Computed values

A Si dangling bond (backed by three Si, a model of the Pb1 centre) with Al in place of the Si (charge 0; 0.8 Å into the Si from the interface; nearest its centre are Al at 0.0 Å, Si at 2.4 Å and Si at 2.4 Å) in a stack of (001)Si/SiO₂ structure was studied in PBEsol on HSE06 geometries (remark: atoms' shifts narrowly missed their lab check; one small model of the interface), where its defect-induced initial-state Si 2p binding-energy shift averaged over 2 atoms 2.4 Å from the defect center equals -0.27 eV, its defect-induced initial-state ΔE_B(Si 2p) for one atom at a distance of 2.5 Å from the defect center equals -0.19 eV, its defect-induced initial-state ΔE_B(Si 2p) for one atom at a distance of 3.3 Å from the defect center equals 0.12 eV, its defect-induced initial-state O 1s binding-energy shift averaged over 2 atoms 3.4 Å from the defect center equals -0.01 eV, its defect-induced initial-state ΔE_B(Si 2p) for one atom at a distance of 3.4 Å from the defect center equals 0.12 eV and its mean initial-state O 1s core-electron binding energy shift (ΔCEBE) induced by the defect on 2 atoms lying 3.6 Å from its centre, the lower in value of 2 classes at that radius equals 0.03 eV. Within PBEsol on HSE06 geometries, an O vacancy (charge 0; 3.4 Å into the amorphous SiO2 from the interface at the C face (000-1) of 4H-SiC; nearest its centre are Si at 1.2 Å, Si at 1.4 Å and O at 2.2 Å) in a stack of nitrided SiO₂/4H-SiC (polar faces) (remark: atoms' shifts narrowly missed their lab check; one small model of the interface) is found to have a defect-induced initial-state ΔE_B(Si 2p) for one atom at a distance of 3.7 Å from the defect center of 0.21 eV, a defect-induced initial-state ΔE_B(O 1s) for one atom at a distance of 3.8 Å from the defect center of 0.04 eV, a defect-induced initial-state ΔE_B(Si 2p) for one atom at a distance of 3.8 Å from the defect center of 0.08 eV and a defect-induced initial-state Si 2p binding-energy shift averaged over 2 atoms 4.1 Å from the defect center of 0.03 eV. Within PBEsol on HSE06 geometries, an O vacancy (charge 0; 3.0 Å into the amorphous SiO2 from the interface; nearest its centre are Si at 1.4 Å, Si at 1.4 Å and O at 2.3 Å) in a stack of interface model of orthorhombic Hf₀.₅Zr₀.₅O₂(100) on a-SiO₂ (remark: atoms' shifts narrowly missed their lab check; one small model of the interface; the alloy is an ordered stand-in) is found to have a defect-induced initial-state ΔE_B(Si 2p) for one atom at a distance of 3.6 Å from the defect center of 0.02 eV and a defect-induced initial-state ΔE_B(O 1s) for one atom at a distance of 3.7 Å from the defect center of -0.06 eV. Within PBEsol on HSE06 geometries, a Si vacancy (charge -1; spin moment 1 μB; 7.3 Å into the Si0.75Ge0.25 from the Si0.75Ge0.25/SiO2 interface at the channel's upper face; nearest its centre are Ge at 2.0 Å, Ge at 2.0 Å and Si at 2.0 Å) in a stack of HfO₂/SiO₂/strained-Si₀.₇₅Ge₀.₂₅(001) stack (Si in-plane lattice parameter) (remark: atoms' shifts narrowly missed their lab check; one small model of the interface; the alloy is an ordered stand-in) is found to have an initial-state Si 2p BE shift due to the defect for the atom with the lower of 2 distinct values 3.7 Å from its center of -0.25 eV, a defect-induced ΔE_B(Si 2p) (initial state, one atom 3.7 Å from the defect center, higher of 2 distinct values there) of -0.18 eV, a mean initial-state Si 2p core-electron binding energy shift (ΔCEBE) induced by the defect on 2 atoms lying 3.8 Å from its centre, the lower in value of 2 classes at that radius of -0.32 eV, a defect-induced Si 2p BE shift without final-state effects (mean of 2 atoms 3.8 Å from the defect center, higher signed value of the 2 site types there) of -0.22 eV, a mean initial-state Si 2p core-electron binding energy shift (ΔCEBE) induced by the defect on 2 atoms lying 3.9 Å from its centre, the lower in value of 2 classes at that radius of -0.32 eV and a defect-induced Si 2p BE shift without final-state effects (mean of 2 atoms 3.9 Å from the defect center, higher signed value of the 2 site types there) of -0.28 eV.